formula	system	functional	remark	lanthanum-139 principal hyperfine constant closest to zero [MHz]	principal ¹³⁹La hyperfine coupling of second-largest magnitude [MHz]	¹³⁹La A-tensor principal component (largest in magnitude) [MHz]
A-type lanthanum oxide	nearest-neighbor N_O–H_i pair, charge +1, spin 1/2, on the O site with 6 La at a mean 2.73 Å, about C1 symmetry, nucleus: La with 6 O at 2.27 to 2.69 Å, 1 H at 2.52 Å and 1 N at 2.92 Å, 2.92 Å from the atom with the most spin	HSE	this charge is never the stable one; the isotropic part lacks core polarization	-9.52	-9.92	41.2